DFT results

Q: What does DFT-PBEsol give for the (100) face of güggenite (MgCu2O3) (thickness t = 6.0 Å)?
A: The surface energy is 1.0 J/m².

Experiment gives Ga0.75Al0.25As (alloy, F-43m) a band gap of 1.81 eV (film, 300 K, direct, reflectivity).
Task: estimate the PBE0@PBE result for the (010) face of Ga3AlAs4 (gallium aluminum arsenide) (No. 8) (thickness t = 7.9 Å).
Answer: theoretical band gap 2.7 eV

Q: What does DFT-r2SCAN give for W2MoSi6 (tungsten molybdenum silicide) (No. 69)?
A: The lattice constant a is 4.540 Å, the lattice constant b is 7.809 Å and the lattice constant c is 13.62 Å.

Q: What does rev-vdW-DF2 give for WMo3Te8 (Imm2)?
A: The lattice constant a is 3.535 Å, the lattice constant b is 28.13 Å and the lattice constant c is 6.123 Å.

Q: What does DFT-PBEsol give for IrCo3 intermetallic (No. 187)?
A: The lattice constant a is 2.581 Å, the lattice constant c is 8.042 Å, the density is 13.21 g/cm³, the mean distance to the nearest neighbour is 2.467 Å and the mean distance from Ir to its 12 nearest neighbours is 2.578 Å.

When Ga2Te3 (F-43m) is measured, the formation enthalpy is -199 kJ/mol (298 K, calorimetry).
Q: What does DFT (LDA) give for Ga2Te3 (gallium telluride) (No. 9)?
A: The energy of formation is -0.3 eV per atom.

Q: What does DFT-PBEsol give for Sr3Zn4Sb4 (C2/m)?
A: The lattice constant a is 8.882 Å, the lattice constant b is 15.30 Å and the lattice constant c is 4.971 Å.

Q: What does HSE06@PBE give for the (11-20) face of BaCaF4 (barium calcium fluoride) (No. 166) (thickness t = 6.3 Å)?
A: The theoretical band gap is 7.2 eV.

Q: What does PBE+D3 give for InGa3Se4 (indium gallium selenide) (No. 8) (remark: doubtful: it includes the strain energy of another functional's geometry)?
A: The energy of formation is -0.6 eV per atom.

Q: What does DFT-r2SCAN give for Ti substituting for Bi (site 1 of 2) in Bi2GaAlO6 (R3) (1 in 8)?
A: The substitution energy is -3.2 eV.

Task: estimate the DFT-PBEsol result for VNbO4 (vanadium niobium oxide) (No. 44).
Answer: energy of formation -2.4 eV per atom

Q: What does DFT-HSE06 give for Al2In2P2AsSb (Pm)?
A: The theoretical band gap is 1.1 eV.

Task: estimate the DFT-PBEsol result for the (111) face of GdPt3 intermetallic (No. 221) (thickness t = 9.4 Å).
Answer: surface energy 1.8 J/m²

Q: What does PET-OMat-S (machine-learned potential) give for a neutral Al vacancy in Ga2AlPAs2 (P3m1) (24-atom cell, from the pure elements)?
A: The defect formation energy is 3.7 eV.

Task: estimate the DFT-PBE result for Ga substituting for Zn (site 2 of 2) in MgZn3O4 (Amm2) (1 in 12).
Answer: substitution energy -0.2 eV

Q: What does vdW-DF-cx give for the (001) face of PtNi2 intermetallic (No. 10) (thickness t = 18.8 Å)?
A: The density of states within about 0.2 eV of the Fermi level is 1.642 states/eV per atom, the spin polarisation near the Fermi level is -64.02 % and the largest spin moment on one atom is 0.799 μB.